formula & space group & system & theory & remark & result \\
\hline
Hf2SnSe6 & C2/m & sheet, 2 layers & rVV10 & - & cleavage energy 0.4 J m⁻² \\
CdHg₂SeTe₂ & Cmc2₁ & - & HISS+SOC & - & theoretical Eg (direct) 0.498 eV \\
TaPt5 & C2/m & - & r2SCAN & - & minimum atomic pair distance r_min 2.725 Å \\
Nb₃Te₂ & I4/mmm & neutral Nb vacancy (VNb) (9-fold site), supercell of 25 atoms & r2SCAN+rVV10 & - & density of electronic states g(E) within roughly 0.4 eV on either side of the Fermi level 0.569 states/eV per atom \\
La3Bi2S & P-3m1 & (11-20) surface, 8.9 Å film & r2SCAN+SOC & - & WF 3.2 eV \\
MgZnHfO₄ & Imma & - & HSE06 & - & theoretical largest energy gap near the Fermi level 5.087 eV; theoretical ε(lowest unoccupied) − ε(highest occupied) 5.087 eV \\
CoIr₇Ge₈ & R3 & - & r2SCAN & - & E_f -0.1 eV atom⁻¹ \\
Sc₃Rh₂PdGa₃(10-10) & P-62m & t_film = 12.4 Å & vdW-DF2 & doubtful: it includes the strain energy of another functional's geometry & surface formation energy 1.2 J m⁻² \\
Sr₂OsH₆ & Fm-3m & neutral Sr vacancy (VSr), supercell of 72 atoms & r2SCAN & - & total spin moment ms of the cell 2 μ_B \\
W₂Pt₃Pd & Pmm2 & neutral W vacancy (VW) (next to 4 Pd, 6 Pt and 2 W), pure-element reservoirs, 36-atom supercell & PBEsol & - & ΔEf 2.4 eV \\
ordered Ga₀.₂₅Al₀.₇₅P₀.₇₅As₀.₂₅ & - & thin (11-20)-oriented layer, thickness t ≈ 10 Å (ordered-cell indices), Sb substitution at the outermost As sites & HISS+SOC & - & theoretical Eg (direct) 2.564 eV \\
KSnBr3 & Cmcm & (100) surface, 8.6 Å film & HISS & - & VBM depth below vacuum 5.6 eV \\
LaFeGe₃(100) & I4mm & t_film = 4.3 Å & AM05 & - & total magnetic moment per atom 0.5 μ_B/atom \\
RhPt₃Sb₈ & R-3 & - & OFR2 & doubtful: it includes the strain energy of another functional's geometry & E_f -0.5 eV atom⁻¹ \\
Ba₃SrTa₂O₉ & P-3m1 & Y substitutional on Ta (YTa), sublattice concentration 1/4 & HSE06 & - & substitutional energy 5.0 eV \\
VPt₄Pd₂(110) & C2/m & t_film = 7.0 Å & r2SCAN & - & density of electronic states g(E) within roughly 0.2 eV on either side of the Fermi level 0.586 states/eV per atom \\